When the reaction CHI3(g) → CI3(g) + H(g) is calculated with PBE0-D3(BJ)//ωB97X-D3(BJ) (remark: not checked against measurements), the bond dissociation energy D_0 is 3.70 eV.
When the reaction SbO2F(g) → SbO2(g) + F(g) is calculated with CCSD(T)//ωB97X-D3(BJ) (remark: not checked against measurements), the bond dissociation energy D_0 is 3.91 eV.
We ran ωB97M-V//ωB97X-D3(BJ) on the gas-phase dissociation SrF → Sr + F (remark: not checked against measurements) and found that its bond dissociation energy D_0 is 5.39 eV.
We ran B2GP-PLYP-D3(BJ)//ωB97X-D3(BJ) on the reaction MoH2F(g) → MoHF(g) + H(g) (remark: not checked against measurements) and found that its bond dissociation energy D_0 is 2.51 eV.
We ran PBE0-D3(BJ)//ωB97X-D3(BJ) on the reaction GaF2I(g) → GaF2(g) + I(g) (remark: not checked against measurements) and found that its bond dissociation energy D_0 is 2.92 eV.
When the gas-phase dissociation InMe(NMe2)2 → InMe(NMe2) + NMe2 is calculated with r²SCAN-D4//ωB97X-D3(BJ) (remark: not checked against measurements), the bond dissociation energy D_0 is 2.16 eV.
When the gas-phase dissociation InMeF(dmp) → InMeF + dmp (dmp: 3-dimethylaminopropyl) is calculated with r²SCAN-D4//ωB97X-D3(BJ) (remark: not checked against measurements), the bond dissociation energy D_0 is 3.03 eV.
We ran CCSD(T)//ωB97X-D3(BJ) on the gas-phase dissociation SeMeBr → SeMe + Br (remark: not checked against measurements) and found that its bond dissociation energy D_0 is 2.14 eV.